Simulation summary

Q: What does hybrid DFT (HSE06) give for Cu₂AuAsSe₄ [I4̄2m]?
A: The enthalpy of formation is -0.2 eV per atom.

Q: What does optB88-vdW give for InBAl3N5 [R3m] (remark: doubtful: it includes the strain energy of another functional's geometry)?
A: The enthalpy of formation is -1.1 eV per atom.

Task: estimate the SCAN+rVV10 result for In₄PNSb₂ [Amm2].
Answer: enthalpy of formation 0.0 eV per atom

Task: estimate the r2SCAN+rVV10 result for PbSbO₂Br [P2₁/m].
Answer: enthalpy of formation -1.4 eV per atom

Task: estimate the DFT (r2SCAN) result for Zr2AgCu [P4/mmm].
Answer: enthalpy of formation 0.0 eV per atom

Q: What does DFT (LDA) give for BaAg₂SiS₃Se [P1] (remark: doubtful: it includes the strain energy of another functional's geometry)?
A: The enthalpy of formation is -0.9 eV per atom.

Q: What does r2SCAN+D3(BJ) give for ZrTaSnTe6 [P3m1]?
A: The enthalpy of formation is -0.5 eV per atom.

Q: What does DFT (LDA) give for Ti₄C₂PSe [P6̄m2] (remark: doubtful: it includes the strain energy of another functional's geometry)?
A: The enthalpy of formation is -1.2 eV per atom.

Q: What does hybrid DFT (HSE06) give for CdHg₄Zn₃Te₈ [R3m]?
A: The enthalpy of formation is -0.4 eV per atom.

Task: estimate the MACE-MPA-0 (machine-learned potential) result for Ba₄SbCl₅ [Immm].
Answer: enthalpy of formation -2.2 eV per atom

Q: What does rVV10 give for copper germanide (Cu₃Ge) [P6₃/mmc] (remark: doubtful: it includes the strain energy of another functional's geometry)?
A: The enthalpy of formation is 0.1 eV per atom.

Task: estimate the DFT (r2SCAN) result for NbZrTi2N4 [Pmm2].
Answer: enthalpy of formation -1.7 eV per atom

Q: What does SCAN+rVV10 give for SrGe5Te6 [C2/m] (remark: doubtful: it includes the strain energy of another functional's geometry)?
A: The enthalpy of formation is -0.3 eV per atom.

Task: estimate the DFT (r2SCAN) result for Cd₇Sn [Fm3̄m].
Answer: enthalpy of formation 0.1 eV per atom

Task: estimate the DFT (r2SCAN) result for SrNaN [Cmcm].
Answer: enthalpy of formation 0.0 eV per atom

Q: What does PET-OMat-S (machine-learned potential) give for Cd₄ZnSeTe₄ [R3m]?
A: The enthalpy of formation is -0.5 eV per atom.